First-principles data

r²SCAN+D3(BJ) predicts that wurtzite AlN (P63mc) (+0.75% biaxial strain in the (0001) plane) has an E_strain of 1.721 meV per atom and a mean in-plane stress (negative in compression) of 3.562 GPa.

AM05 predicts that δ-niobium mononitride has a N(E) within ~0.2 eV of EF of 0.501 states/eV per atom, an average Fermi velocity of 8.181 10⁵ m/s and an E − EWZ of -255.4 meV per atom.

rev-vdW-DF2 predicts that MnSnCl₆ (R3, No. 146) (+3% biaxial strain in the (0001) plane, other dimensions held) has a magnetic moment per atom of 0.62 μ_B/atom.

LAK predicts that Mg₃HgSTe₃ (Pmm2, No. 25) (-1% uniaxial strain along [100]) has an electron effective mass m* of 0.22 mₑ.

HSE03+SOC gives In₂PSb (P-4m2, No. 115) (remark: doubtful: the k-points may have missed a band edge, or a crossing of bands) a calculated energy gap of 0.16 eV.

PET-OMAD-S+D3(BJ) (machine-learned potential) gives ScYAl2N4 (P-42m) a volume of 12.8 Å³ per atom.

r²SCAN+D3(BJ) gives TiSn₂S₄Se₂ (P3m1, No. 156) a directionally averaged hole effective mass (harmonic mean) of 0.216 mₑ.

PBE+D3(BJ) gives CdZnO₂ (R3m, No. 160) (+1% biaxial strain in the (0001) plane) a volume of 14.3 Å³ per atom.

MACE-MPA-0 (machine-learned potential) predicts that HfTaWC (P-6m2, No. 187) has a lowest zone-center optical phonon frequency (negative if imaginary) of 19.86 cm⁻¹.

MS2 predicts that SnSiO₄ (C2, No. 5) (+3% uniaxial strain along [001]) has an electron effective mass m* of 0.64 mₑ.

GW (G₀W₀@PBE) gives GeTiO₃ (Pm-3m, No. 221) a calculated energy gap of 3.14 eV.

r²SCAN+D3(BJ) gives HfSSe (R3m, No. 160) (+1.2% uniaxial strain along [1-100]) an E_strain of 1.299 meV per atom and a σ_uniaxial (tensile > 0) of 1.557 GPa.